Task: estimate the r2SCAN+U result for Ba$_{8}$Mn$_{8}$O$_{23}$ in Cm.
Answer: bulk modulus B$_{0}$ 100 GPa

Q: What does r²SCAN give for Mn13Fe3 in Amm2?
A: The shear modulus of elasticity is 55 GPa and the Young's modulus is 137 GPa.